Computed values

Task: estimate the rev-vdW-DF2 result for Sb substituting for Si in diamond cubic Si (space group Fd-3m) (1 in 54) (remark: doubtful: it includes the strain energy of another functional's geometry).
Answer: substitutional energy 1.1 eV

Q: What does optB88-vdW give for a GaAg₂Ba(11-20) slab (space group R-3m, no. 166) (4.6 Å thick layer)?
A: The density of electronic states g(E) within roughly 0.2 eV on either side of the Fermi level is 0.781 states/eV per atom.

Task: estimate the LAK result for the (010) surface of MgV2O6 (space group C2/m) (3.5 Å film) (remark: doubtful: it includes the strain energy of another functional's geometry).
Answer: γ_surf 0.5 J/m^2

Q: What does RPBE give for a ZnBaPF(100) slab (space group P4/nmm, no. 129) (4.2 Å thick layer)?
A: The conduction band minimum below the vacuum level is 2.7 eV.

Q: What does PBE+D3(BJ) give for TaWS4 (space group Cm)?
A: The a is 11.99 Å, the lattice constant b is 3.233 Å, the unit-cell parameter c is 5.613 Å, the volumetric mass density is 7.624 g/cm3, the mean nearest-neighbour distance is 2.422 Å and the interaxial angle β in the conventional cell is 99.07 degrees.

Task: estimate the PET-OMat-S+D3(BJ) (machine-learned potential) result for Cs4HfZrIBr11 (space group Cm).
Answer: shear sound speed (polycrystalline) 1.100 km s⁻¹ and Debye temperature (elastic) 110.0 K

Q: What does r²SCAN give for the (100) surface of rutile GeO2 (space group P42/mnm) (13.3 Å film)?
A: The γ_surf is 1.2 J/m^2.

Q: What does GGA-PBE give for a SiO₂(10-10) slab (space group R32, no. 155) (4.6 Å thick layer)?
A: The computed band-gap energy is 3.7 eV.
Experiment gives bulk SiO2 (phase not stated) a band gap of 9.0 eV (indirect).

Task: estimate the GGA-PBE result for neutral V_Si (next to 4 Ni) in Ni₄CoSi₁₀ (space group Immm, no. 71) (30-atom host supercell).
Answer: average outward displacement of the defect's nearest neighbors 0.039 Å and greatest distance moved by any host atom 0.061 Å

Q: What does rev-vdW-DF2 give for an alpha-MgH₂(001) slab (space group P4₂/mnm, no. 136) (6.0 Å thick layer) (remark: doubtful: it includes the strain energy of another functional's geometry)?
A: The γ_surf is 0.8 J/m^2.

Q: What does r2SCAN+rVV10 give for NiCo₂Si₆ (space group I4/mmm, no. 139)?
A: The density of electronic states g(E) within roughly 0.2 eV on either side of the Fermi level is 0.215 states/eV per atom.

Task: estimate the rev-vdW-DF2 result for neutral V_W in 2H-WSe₂ (space group P6₃/mmc, no. 194) (24-atom host supercell, Se-rich regime).
Answer: defect formation enthalpy ΔH_f 3.0 eV